First-principles data

Compound	Space group	Theory	Lowest zone-centre optic mode frequency (negative when imaginary) [cm-1]	Mean phonon thermal conductivity κph at a temperature of 300 K [W/m·K]	in-plane (⊥ c) lattice thermal conductivity at 300 K [W/m·K]	κL along the c axis at 300 K [W/m·K]	Average lattice thermal conductivity of the isotopically pure crystal at 300 K [W/m·K]
Ag2InAlTe4	I-4	r²SCAN	30.16	1.782	1.820	1.705	1.787